InGaZnO4 in the amorphous phase, Ga atom (bonded to 4 O; 3.50 Å from the defect) at interstitial H (charge -1; as H on metal; nearest metals Ga at 1.6 Å, In at 2.1 Å, In at 2.7 Å, Zn at 3.3 Å and In at 3.4 Å); r²SCAN (remark: such values missed their lab check; a learned potential made the glass; usually not the lowest form at this charge); quadrupole interaction constant C_Q of the ⁷¹Ga nucleus 29.3 MHz; EFG tensor asymmetry 0.49